Cs3PtAu2 intermetallic (#194) by r²SCAN+rVV10 -> smallest principal value of ħω_p 1.02 eV, α_sol (flat surface) 66 %, localized surface plasmon resonance quality factor −ε_1/ε_2 at 1064 nm 0.91, optical reflectivity at a wavelength of 1064 nm 40 %, light transmittance τ_v of a layer of thickness 10 nm under daylight illumination 72 %, reflectivity difference ΔR between polarisations at λ = 1064 nm 71 points
hafnium ruthenium silicide (Hf2Ru3Si) (#194), wavelength: 450, thickness: 10 by DFT (PBE) -> smallest principal value of ħω_p 2.17 eV, optical reflectivity at a wavelength of 450 nm 57 %, localized surface plasmon resonance quality factor −ε_1/ε_2 at 450 nm 0.18, L* value 82, colour coordinate a* 0.00, CIELAB b* 3
YSb4Te3 (Pm-3m), wavelength: 532, thickness: 10 by DFT (PBE) -> smallest principal value of ħω_p 8.10 eV, photon-energy span of the hyperbolic band 0.00 eV
mercury niobium sulfide (HgNbS2) (#187) by r²SCAN+rVV10 -> smallest principal value of ħω_p 2.28 eV, α_sol (flat surface) 59 %, localized surface plasmon resonance quality factor −ε_1/ε_2 at 633 nm 0.00, optical reflectivity at a wavelength of 633 nm 26 %, light transmittance τ_v of a layer of thickness 10 nm under daylight illumination 58 %, reflectivity difference ΔR between polarisations at λ = 633 nm 5 points
W2B7 (P-3m1), wavelength: 633, thickness: 10 by r2SCAN meta-GGA -> smallest principal value of ħω_p 2.35 eV, second-highest principal plasma energy divided by the highest 0.66, optical reflectivity at a wavelength of 633 nm 52 %, localized surface plasmon resonance quality factor −ε_1/ε_2 at 633 nm 0.00, L* value 76, colour coordinate a* -2
Mg2ZnGa (Fm-3m), wavelength: 800, thickness: 10 by DFT (PBEsol) -> smallest principal value of ħω_p 9.06 eV, second-highest principal plasma energy divided by the highest 1, optical reflectivity at a wavelength of 800 nm 94 %, localized surface plasmon resonance quality factor −ε_1/ε_2 at 800 nm 4.42, L* value 86, colour coordinate a* 10
MgPt4In4 intermetallic (#166), wavelength: 633, thickness: 10 by DFT (PBE) -> smallest principal value of ħω_p 4.40 eV, optical reflectivity at a wavelength of 633 nm 65 %, localized surface plasmon resonance quality factor −ε_1/ε_2 at 633 nm 0.80, L* value 80, colour coordinate a* 4, CIELAB b* 13
vanadium chromium boride (V2CrB6) (#191), wavelength: 633, thickness: 10 by DFT (PBEsol) -> smallest principal value of ħω_p 3.47 eV, second-highest principal plasma energy divided by the highest 0.74, optical reflectivity at a wavelength of 633 nm 60 %, localized surface plasmon resonance quality factor −ε_1/ε_2 at 633 nm 0.45, L* value 78, colour coordinate a* 5